Computed values

oxygen vacancy with incorporated hydrogen near the interface between amorphous Hf$_{0.5}$Zr$_{0.5}$O$_{2}$ and the amorphous SiO$_{2}$ beneath it, a-Hf$_{0.5}$Zr$_{0.5}$O$_{2}$ side of interface 1, d = 0.3 Å by DFT (r2SCAN) (remark: one site in one model; a metastable level in HSE06; the same calculation in HSE06 missed its lab check) → +1/0 trap level above the valence band edge of amorphous Hf$_{0.5}$Zr$_{0.5}$O$_{2}$ 3.79 eV